According to HSE06 on r2SCAN geometries, a Ga atom (bonded to 4 O; 2.67 Å from the defect) at an O vacancy (charge 0; the missing O was bonded to 2 Ga; nearest metals Ga at 1.4 Å, Ga at 1.6 Å, Ga at 2.7 Å, Ga at 3.6 Å and Ga at 3.6 Å) in amorphous Ga2O3 (remark: such values missed their lab check; a learned potential made the glass; the sign means little, as η is near 1) has a nuclear quadrupole coupling constant C_Q of ⁷¹Ga of -21.7 MHz. At the HSE06 on r2SCAN geometries level, a Ga atom (bonded to 4 O; 3.66 Å from the defect) at an O vacancy (charge 0; the missing O was bonded to 2 Ga and 1 Zn; nearest metals Ga at 1.2 Å, Ga at 1.5 Å, Zn at 2.7 Å, Ga at 3.5 Å and Zn at 3.6 Å) in amorphous gallium-zinc oxide (2:1 Ga:Zn) (remark: such values missed their lab check; a learned potential made the glass; includes a lasting rearrangement of the glass) shows a nuclear quadrupole coupling constant C_Q of ⁷¹Ga of -13.1 MHz. At the LAK on r2SCAN geometries level, a Ga atom (bonded to 4 O; 3.52 Å from the defect) at interstitial H (charge -1; as a hydroxyl; nearest metals Ga at 2.4 Å, Ga at 2.6 Å, Zn at 2.7 Å, Ga at 2.8 Å and Ga at 2.8 Å) in amorphous gallium-zinc oxide (1:1 Ga:Zn) (remark: such values missed their lab check; a learned potential made the glass; metals trap two of the electrons) shows a nuclear quadrupole coupling constant C_Q of ⁷¹Ga of 11.9 MHz. At the HSE06 on r2SCAN geometries level, a Ga atom (bonded to 4 O at 1.80 to 1.89 Å) in amorphous indium-gallium oxide (1:2 In:Ga) (pristine, quenched model 5) (remark: such values missed their lab check; a learned potential made the glass) shows a nuclear quadrupole coupling constant C_Q of ⁷¹Ga of -18.4 MHz. At the HSE06 on r2SCAN geometries level, a Ga atom (bonded to 4 O at 1.82 to 1.90 Å) in amorphous indium gallium zinc oxide with an atomic ratio of In:Ga:Zn = 1:3:2 (pristine, quenched model 8) (remark: such values missed their lab check; a learned potential made the glass) shows a nuclear quadrupole coupling constant C_Q of ⁷¹Ga of -18.5 MHz. At the r2SCAN meta-GGA level, a Ga atom (with a share of the trapped electrons; neighbours O at 1.86, 1.89 and 1.91 Å; nearest metal Ga at 2.40 Å; 1.43 Å from the defect) at an O vacancy with one H 2.2 Å away (charge -1; as H on metal; the missing O was bonded to 2 Ga and 1 Zn; the metals nearest to the vacant site are Ga at 1.4 Å, Ga at 1.6 Å, Zn at 2.4 Å, Ga at 2.7 Å and Zn at 3.1 Å) in amorphous gallium-zinc oxide (5:1 Ga:Zn) (remark: such values missed their lab check; a learned potential made the glass; metals trap two of the electrons; the sign means little, as η is near 1) shows a nuclear quadrupole coupling constant C_Q of ⁷¹Ga of -15.2 MHz and an EFG tensor asymmetry of 0.97. According to HSE06 on r2SCAN geometries, a Ga atom (bonded to 4 O at 1.80 to 1.88 Å) in amorphous indium gallium zinc oxide with an atomic ratio of In:Ga:Zn = 5:1:6 (pristine, quenched model 5) (remark: such values missed their lab check; a learned potential made the glass) has a nuclear quadrupole coupling constant C_Q of ⁷¹Ga of 14.3 MHz. At the LAK on r2SCAN geometries level, a Ga atom (bonded to 5 O; 3.62 Å from the defect) at an O vacancy (charge +2; the missing O was bonded to 3 Ga; nearest metals Ga at 2.4 Å, Ga at 2.8 Å, Ga at 2.9 Å, Ga at 3.2 Å and Ga at 3.3 Å) in amorphous indium gallium zinc oxide with an atomic ratio of In:Ga:Zn = 1:4:1 (remark: such values missed their lab check; a learned potential made the glass; includes a lasting rearrangement of the glass) shows a nuclear quadrupole coupling constant C_Q of ⁷¹Ga of -15.6 MHz. According to r2SCAN meta-GGA, a Ga atom (bonded to 4 O at 1.82 to 1.86 Å) (the lower in coupling of 2 such) in amorphous indium gallium zinc oxide with an atomic ratio of In:Ga:Zn = 2:1:2 (pristine, quenched model 5) (remark: such values missed their lab check; a learned potential made the glass) has a nuclear quadrupole coupling constant C_Q of ⁷¹Ga of -5.8 MHz and an EFG tensor asymmetry of 0.20. According to HSE06 on r2SCAN geometries, a Ga atom (bonded to 5 O; 3.59 Å from the defect) at an O vacancy holding one H (charge -1; as H on metal; the missing O was bonded to 2 In and 1 Zn; nearest metals In at 1.8 Å, In at 1.9 Å, Zn at 2.2 Å, Ga at 2.8 Å and Ga at 3.0 Å) in amorphous InGaZnO4 (remark: such values missed their lab check; a learned potential made the glass; the structure isn't a minimum in HSE06; it may ionize in a larger cell; metals trap two of the electrons, and in HSE06 such forms are almost never as stable as charge +1; the sign means little, as η is near 1) has a nuclear quadrupole coupling constant C_Q of ⁷¹Ga of 18.0 MHz. According to HSE06 on r2SCAN geometries, a Ga atom (bonded to 5 O; to 4 O without the defect; 3.62 Å from the defect) at an O vacancy (charge +2; the missing O was bonded to 3 Ga; nearest metals Ga at 2.2 Å, Ga at 2.3 Å, Ga at 2.3 Å, Ga at 3.4 Å and In at 3.4 Å) in amorphous indium-gallium oxide (1:5 In:Ga) (remark: such values missed their lab check; a learned potential made the glass) has a nuclear quadrupole coupling constant C_Q of ⁷¹Ga of -24.7 MHz. According to LAK on r2SCAN geometries, a Ga atom (bonded to 5 O; 3.99 Å from the defect) at an O vacancy holding one H (charge +1; as H on metal; the missing O was bonded to 2 In and 1 Ga; nearest metals Ga at 1.9 Å, In at 2.3 Å, In at 2.3 Å, Zn at 3.0 Å and In at 3.7 Å) in amorphous In-Ga-Zn oxide (In:Ga:Zn = 1:2:1) (remark: such values missed their lab check; a learned potential made the glass) has a nuclear quadrupole coupling constant C_Q of ⁷¹Ga of -18.5 MHz. According to r2SCAN meta-GGA, a Ga atom (bonded to 4 O at 1.82 to 1.89 Å) in amorphous indium gallium zinc oxide with an atomic ratio of In:Ga:Zn = 4:1:1 (pristine, quenched model 6) (remark: such values missed their lab check; a learned potential made the glass) has a nuclear quadrupole coupling constant C_Q of ⁷¹Ga of -11.8 MHz and an EFG tensor asymmetry of 0.81. At the r2SCAN meta-GGA level, a Ga atom (bonded to 4 O at 1.82 to 1.91 Å) in amorphous In-Ga-Zn oxide (In:Ga:Zn = 2:3:1) (defect-free, quenched sample 5) (remark: such values missed their lab check; a learned potential made the glass; the sign means little, as η is near 1) shows a nuclear quadrupole coupling constant C_Q of ⁷¹Ga of -21.0 MHz and an EFG tensor asymmetry of 0.99. At the LAK on r2SCAN geometries level, a Ga atom (bonded to 4 O; 3.25 Å from the defect) at an O vacancy holding two H (charge +2; as one H on metal and a hydroxyl; the missing O was bonded to 2 In and 2 Ga; nearest metals Ga at 1.8 Å, Ga at 1.9 Å, In at 2.7 Å, In at 3.2 Å and Ga at 3.5 Å) in amorphous In-Ga oxide (In:Ga = 2:1) (remark: such values missed their lab check; a learned potential made the glass; includes a lasting rearrangement of the glass) shows a nuclear quadrupole coupling constant C_Q of ⁷¹Ga of 18.6 MHz. According to HSE06 on r2SCAN geometries, a Ga atom (bonded to 4 O; 3.29 Å from the defect) at interstitial H (charge -1; as a hydroxyl; nearest metals Zn at 2.4 Å, Ga at 2.4 Å, Zn at 2.4 Å, Zn at 2.7 Å and Ga at 3.1 Å) in amorphous indium gallium zinc oxide with an atomic ratio of In:Ga:Zn = 2:1:3 (remark: such values missed their lab check; a learned potential made the glass; it may ionize in a larger cell; metals trap two of the electrons, and in HSE06 such forms are almost never as stable as charge +1; the sign means little, as η is near 1) has a nuclear quadrupole coupling constant C_Q of ⁷¹Ga of 7.9 MHz. According to LAK on r2SCAN geometries, a Ga atom (bonded to 4 O; 2.51 Å from the defect) at interstitial H (charge -1; as a hydroxyl; nearest metals Ga at 2.3 Å, Ga at 2.5 Å, Ga at 2.5 Å, Zn at 3.0 Å and Zn at 3.5 Å) in amorphous gallium-zinc oxide (1:2 Ga:Zn) (remark: such values missed their lab check; a learned potential made the glass; metals trap two of the electrons, and in HSE06 such forms are almost never as stable as charge +1) has a nuclear quadrupole coupling constant C_Q of ⁷¹Ga of 11.2 MHz.